With HSE06, we obtain for the (010) surface of orthorhombic Cu2AsSe2S (No. 36) (slab thickness = 3.7 Å) (remark: doubtful: it includes the strain energy of another functional's geometry) a surface energy of 0.09 J/m2.
With PBEsol+D3(BJ), we obtain for the (11-20) surface of trigonal In4N3As (No. 156) (slab thickness = 5.5 Å) (remark: doubtful: it includes the strain energy of another functional's geometry) a surface energy of 1.23 J/m2.
Calculations on the (001) surface of orthorhombic InZnSr3 (No. 63) (slab thickness = 8.5 Å) with PET-MAD-S 1.6 (machine-learned potential) yield a surface energy of 0.53 J/m2.
Calculations on the (101) surface of tetragonal SnV8 (No. 139) (slab thickness = 5.8 Å) with r²SCAN+SOC (remark: doubtful: it includes the strain energy of another functional's geometry) yield a surface energy of 2.38 J/m2.